Simulation summary

At the DFT (r2SCAN) level, Hf2CoSi2 in C2/m (+3% biaxial strain in the (001) plane) shows a DOS within ~0.2 eV of E$_{F}$ of 0.635 states/eV per atom and a mean biaxial stress (tension positive) of 9.963 GPa. At the DFT (PBEsol) level, cubic perovskite samarium nickelate shows a DOS within ~0.2 eV of E$_{F}$ of 1.386 states/eV per atom, a spin polarization ratio near the Fermi energy of 87.04 % and a maximum site-projected spin moment of 5.100 μB. At the HSE06+D3(BJ) level, monoclinic TiZr$_{2}$Te$_{6}$ in #12 shows a DOS within ~0.2 eV of E$_{F}$ of 0.206 states/eV per atom. According to DFT (r2SCAN), TaMoAsP in Imm2 (+0.75% uniaxial strain along [100]) has a DOS within ~0.2 eV of E$_{F}$ of 0.357 states/eV per atom, a mean Fermi velocity ⟨v$_{F}$⟩ of 5.065 10⁵ m/s, a strain energy per atom of 0.790 meV per atom and a σ$_{uniaxial}$ (tensile > 0) of 2.151 GPa.